Calculated properties

According to r2SCAN, CsGeS2Se3Ta in P-1, no. 2 (non-spin-polarized) has an enthalpy of formation of -0.9 eV/atom.